We ran r²SCAN on Mg4Pd7Ga6 (space group Im-3m) and found that its g(E_F) is 0.35 per eV per atom.
We ran r²SCAN on Rh4AsP (space group P4/mmm) and found that its g(E_F) is 0.32 per eV per atom.
When C3Cu2S3 (space group P-1, triclinic) is calculated with r²SCAN, the g(E_F) is 0.14 per eV per atom.
When Mn7N2Sn (space group P4/mmm, tetragonal) is calculated with r²SCAN, the g(E_F) is 0.47 per eV per atom.
When Ni2PtTa2 (space group P4/mbm, tetragonal) is calculated with r²SCAN, the g(E_F) is 0.58 per eV per atom.
When Sc6Pd2S (space group P21/c) is calculated with r²SCAN, the g(E_F) is 0.94 per eV per atom.
When CrGeTe3Tl (space group P2_1/m, monoclinic) is calculated with r2SCAN+rVV10, the g(E_F) is 0.050 per eV per atom.
When Ag4S5Sb (space group I4/m, tetragonal) is calculated with r²SCAN, the g(E_F) is 0.46 per eV per atom.
We ran r2SCAN+U on Ce4NbO10 (space group R-3m, rhombohedral) and found that its g(E_F) is 0.39 per eV per atom.
We ran r²SCAN on delta-Ni2Al3 (space group P-3m1) and found that its g(E_F) is 0.23 per eV per atom.
When Y2Pt5B (space group Cm) is calculated with r²SCAN, the g(E_F) is 0.21 per eV per atom.
When Al2Cu2NiPtTi2 (space group P-4m2, tetragonal) is calculated with r²SCAN, the g(E_F) is 0.41 per eV per atom.
When BaBi4Ti3 (space group Fmmm, orthorhombic) is calculated with r2SCAN+rVV10, the g(E_F) is 0.34 per eV per atom.
When As2CuSr (space group I4/mmm, tetragonal) is calculated with r²SCAN, the g(E_F) is 0.51 per eV per atom.
We ran r²SCAN on La2Co2SnC (space group Immm) and found that its g(E_F) is 0.85 per eV per atom.
When CuGe2V (space group P4/nmm, tetragonal) is calculated with r²SCAN, the g(E_F) is 0.30 per eV per atom.